We ran r²SCAN-L on Pd2 V1 Zn1 in P4/mmm, #123 (cell parameters taken from VNi2Zn) and found that its density of states within about 0.2 eV of the Fermi level is 0.467 states/eV per atom and its mean Fermi velocity is 4.891 10⁵ m/s.
When Mo6 Ni1 Ru1 in Pm-3, #200 is calculated with HSE06 hybrid DFT, the density of states within about 0.2 eV of the Fermi level is 0.823 states/eV per atom.
We ran LAK on Ge1 Ti2 Zn1 in I4/mmm, #139 and found that its density of states within about 0.2 eV of the Fermi level is 0.625 states/eV per atom and its mean Fermi velocity is 3.795 10⁵ m/s.
We ran LDA (VWN) on CaNiGa2 in Cmcm and found that its density of states within about 0.2 eV of the Fermi level is 0.466 states/eV per atom.
When Al1 La1 Pt2 in R-3m, #166 is calculated with r2SCAN meta-GGA, the density of states within about 0.2 eV of the Fermi level is 0.541 states/eV per atom and the mean Fermi velocity is 5.432 10⁵ m/s.
When Ag1 Ir1 Si2 Zn4 in P-6m2, #187 is calculated with HSEsol, the density of states within about 0.2 eV of the Fermi level is 0.197 states/eV per atom.
We ran GW (G0W0 from PBEsol) on A15 vanadium-gallium and found that its density of states within about 0.2 eV of the Fermi level is 1.708 states/eV per atom.
We ran HSE06 hybrid DFT on Al3 La1 Pt2 in P6/mmm, #191 and found that its density of states within about 0.2 eV of the Fermi level is 0.380 states/eV per atom.
When Al1 Cu1 La1 in P-62m, #189 is calculated with r²SCAN+rVV10+SOC, the density of states within about 0.2 eV of the Fermi level is 0.527 states/eV per atom.
We ran DFT (PBEsol) on NbMo2SiC4 in P3m1 and found that its density of states within about 0.2 eV of the Fermi level is 0.123 states/eV per atom, its shear modulus (Hill average) is 68.67 GPa, its Young's modulus (Hill average) is 186.6 GPa, its elastic constant C11 is 352.7 GPa, its elastic constant C12 is 279.8 GPa and its elastic constant C13 is 122.3 GPa.
When Ge1 Si1 Sn1 in C2/m, #12 is calculated with DFT (PBEsol), the density of states within about 0.2 eV of the Fermi level is 0.034 states/eV per atom.
When Al2 Co3 Mo3 in R32, #155 (at 8 GPa) is calculated with rev-vdW-DF2, the density of states within about 0.2 eV of the Fermi level is 0.859 states/eV per atom.